DFT results

With rSCAN, we obtain for orthorhombic Pt2IrAg (Pmmm, orthorhombic) a near-Fermi-level density of states (DOS, window half-width ≈ 0.2 eV) of 1.182 states/eV per atom and an average electron speed at the Fermi level of 2.817 10⁵ m/s.
With GGA-PBEsol, we obtain for tetragonal ZnInSn (P4/nmm, tetragonal) a near-Fermi-level density of states (DOS, window half-width ≈ 0.2 eV) of 0.398 states/eV per atom.
With DFT-LDA, we obtain for monoclinic Rh2Co3Ni (C2/m, monoclinic) (under uniaxial strain of +2% in the [001] direction) a near-Fermi-level density of states (DOS, window half-width ≈ 0.2 eV) of 1.551 states/eV per atom, a spin polarisation of the electronic states near the Fermi level of -14.30 % and a maximum local spin moment of 1.725 Bohr magnetons.
With rMS-RPBEl, we obtain for tetragonal Ba2TiTaO6 (P4/mmm, tetragonal) a near-Fermi-level density of states (DOS, window half-width ≈ 0.2 eV) of 0.227 states/eV per atom.
With HSE, we obtain for orthorhombic MoNi3 (Pmmm, orthorhombic) a near-Fermi-level density of states (DOS, window half-width ≈ 0.2 eV) of 0.536 states/eV per atom and an average electron speed at the Fermi level of 5.026 10⁵ m/s.
Calculations on tetragonal TiCu2Sn (P4/mmm, tetragonal) (in the TiCu2Ge lattice) with HSE yield a near-Fermi-level density of states (DOS, window half-width ≈ 0.2 eV) of 0.304 states/eV per atom and an average electron speed at the Fermi level of 5.949 10⁵ m/s.
Calculations on cubic TiNi4Cu (F-43m, cubic) (in the ScNi4Cu lattice) with TM (remark: doubtful) yield a near-Fermi-level density of states (DOS, window half-width ≈ 0.2 eV) of 0.654 states/eV per atom.
Calculations on orthorhombic Ru2AgCu3 (Amm2, orthorhombic) with WC yield a near-Fermi-level density of states (DOS, window half-width ≈ 0.2 eV) of 1.223 states/eV per atom.
With r2SCAN+SOC, we obtain for hexagonal PtZn2Al (P6_3/mmc, hexagonal) a near-Fermi-level density of states (DOS, window half-width ≈ 0.2 eV) of 0.211 states/eV per atom.
With rev-vdW-DF2, we obtain for hexagonal SrAuSi (P-6m2, hexagonal) a near-Fermi-level density of states (DOS, window half-width ≈ 0.2 eV) of 0.538 states/eV per atom and an average electron speed at the Fermi level of 5.528 10⁵ m/s.
With GGA-PBEsol, we obtain for tetragonal Mn2Al (I4/mcm, tetragonal) (remark: not the ground state; doubtful) a near-Fermi-level density of states (DOS, window half-width ≈ 0.2 eV) of 1.129 states/eV per atom, an elastic stiffness coefficient c11 of 224.7 GPa, an elastic stiffness coefficient c12 of 213.3 GPa, an elastic stiffness coefficient c13 of 84.37 GPa, an elastic stiffness coefficient c33 of 271.7 GPa and an elastic stiffness coefficient c44 of 119.1 GPa.
Calculations on tetragonal Nb5Fe (P4/mmm, tetragonal) (biaxially strained by +1.6% in the (001) plane) with HSE yield a near-Fermi-level density of states (DOS, window half-width ≈ 0.2 eV) of 0.867 states/eV per atom, a spin polarisation of the electronic states near the Fermi level of 3.54 %, a maximum local spin moment of 2.922 Bohr magnetons, a strain energy per atom of 6.339 meV atom⁻¹ and a direction-averaged in-plane stress σip (positive for tension) of 3.439 GPa.
Calculations on orthorhombic TbSBr (Pmmn, orthorhombic) with rVV10 (remark: not the ground state) yield a near-Fermi-level density of states (DOS, window half-width ≈ 0.2 eV) of 1.862 states/eV per atom, a spin polarisation of the electronic states near the Fermi level of -100 % and a maximum local spin moment of 5.869 Bohr magnetons.
With WC, we obtain for monoclinic Lu3HfPd4 (Cm, monoclinic) a near-Fermi-level density of states (DOS, window half-width ≈ 0.2 eV) of 0.564 states/eV per atom.
Calculations on trigonal HfTiSe2Te2 (P3m1, trigonal) (biaxially strained by -2% in the (0001) plane) with rVV10 yield a near-Fermi-level density of states (DOS, window half-width ≈ 0.2 eV) of 0.367 states/eV per atom, a strain energy per atom of 6.354 meV atom⁻¹ and a direction-averaged in-plane stress σip (positive for tension) of -1.983 GPa.
Calculations on orthorhombic TaPt5 (Cmmm, orthorhombic) with GGA-PBEsol yield a near-Fermi-level density of states (DOS, window half-width ≈ 0.2 eV) of 0.739 states/eV per atom.
Calculations on tetragonal Ti2NiAg (P4/mmm, tetragonal) with r²SCAN yield a near-Fermi-level density of states (DOS, window half-width ≈ 0.2 eV) of 1.248 states/eV per atom, an average electron speed at the Fermi level of 2.805 10⁵ m/s, a polarization-averaged intraband plasma energy of 5.288 eV, an intraband plasma energy for polarisation parallel to the basal plane of 5.597 eV, an unscreened plasma frequency along c of 4.609 eV and a ρ0λ averaged over transport directions of 7.045 10⁻¹⁶ Ω m².
With HSE, we obtain for rhombohedral Ag3Au3O4 (R-3m, rhombohedral) a near-Fermi-level density of states (DOS, window half-width ≈ 0.2 eV) of 0.471 states/eV per atom.
With r2SCAN+rVV10, we obtain for rhombohedral CuSc2O (R3m, rhombohedral) a near-Fermi-level density of states (DOS, window half-width ≈ 0.2 eV) of 0.667 states/eV per atom and an average electron speed at the Fermi level of 2.354 10⁵ m/s.
With r2SCAN+SOC, we obtain for cubic HfPt3 (Pm-3m, cubic) (in the VPt3 lattice) a near-Fermi-level density of states (DOS, window half-width ≈ 0.2 eV) of 0.051 states/eV per atom.
Calculations on Mo2SSe2Te (P3m1) (on the lattice of Sn2SSe2Te) with r2SCAN+rVV10 yield a near-Fermi-level density of states (DOS, window half-width ≈ 0.2 eV) of 0.543 states/eV per atom, a spin polarisation of the electronic states near the Fermi level of 95.13 % and a maximum local spin moment of 1.919 Bohr magnetons.
With DFT-LDA, we obtain for Fe5Ni (P4/mmm) (-1.5% uniaxial strain along [001]) (remark: not the ground state) a near-Fermi-level density of states (DOS, window half-width ≈ 0.2 eV) of 0.972 states/eV per atom, a spin polarisation of the electronic states near the Fermi level of -24.00 % and a maximum local spin moment of 2.476 Bohr magnetons.
Calculations on orthorhombic Cu3Ni (Pmm2, orthorhombic) (in the Cu3Al lattice) with r²SCAN yield a near-Fermi-level density of states (DOS, window half-width ≈ 0.2 eV) of 0.459 states/eV per atom, an average electron speed at the Fermi level of 4.860 10⁵ m/s, a polarization-averaged intraband plasma energy of 5.519 eV and a ρ0λ averaged over transport directions of 9.295 10⁻¹⁶ Ω m².
Calculations on Mg3Ru2Ag (P4/mmm) with r²SCAN yield a near-Fermi-level density of states (DOS, window half-width ≈ 0.2 eV) of 0.396 states/eV per atom, a spin polarisation of the electronic states near the Fermi level of -9.97 %, a maximum local spin moment of 0.979 Bohr magnetons, a polarization-averaged intraband plasma energy of 4.775 eV, an intraband plasma energy for polarisation parallel to the basal plane of 4.630 eV and an unscreened plasma frequency along c of 5.054 eV.
With HSE, we obtain for rhombohedral CdGaAsO (R3m, rhombohedral) a near-Fermi-level density of states (DOS, window half-width ≈ 0.2 eV) of 0.044 states/eV per atom.
With GGA-PBEsol, we obtain for WTiMoS6 (P3m1) a near-Fermi-level density of states (DOS, window half-width ≈ 0.2 eV) of 0.176 states/eV per atom.
Calculations on HfSb2 (P4/nmm) (+6.75% shear strain between [110] and [001]) with r²SCAN yield a near-Fermi-level density of states (DOS, window half-width ≈ 0.2 eV) of 0.310 states/eV per atom, a strain energy per atom of 9.020 meV atom⁻¹ and a shear stress component of 1.963 GPa.
Calculations on AlB2-type ZrB2 (P6/mmm) (-2.4% uniaxial strain along [1-100], other dimensions held) with SCAN+rVV10 yield a near-Fermi-level density of states (DOS, window half-width ≈ 0.2 eV) of 0.093 states/eV per atom, a strain energy per atom of 11.29 meV atom⁻¹ and a uniaxial stress σ (positive in tension) of -15.23 GPa.
Calculations on cubic Ge3P4 (P-43m, cubic) (in the Si3P4 lattice) with DFT-LDA yield a near-Fermi-level density of states (DOS, window half-width ≈ 0.2 eV) of 0.135 states/eV per atom.
With r2SCAN+D3(BJ)+SOC, we obtain for monoclinic VSnS3Se (Pm, monoclinic) a near-Fermi-level density of states (DOS, window half-width ≈ 0.2 eV) of 0.360 states/eV per atom, a maximum local spin moment of 1.267 Bohr magnetons and a highest atom-resolved orbital moment mL in absolute value of 0.022 Bohr magnetons.
Calculations on trigonal Hf3TaCN3 (P3m1, trigonal) with TPSS yield a near-Fermi-level density of states (DOS, window half-width ≈ 0.2 eV) of 0.235 states/eV per atom.
With r2SCAN+rVV10, we obtain for tetragonal Nb2Al (I4/mcm, tetragonal) a near-Fermi-level density of states (DOS, window half-width ≈ 0.2 eV) of 0.619 states/eV per atom.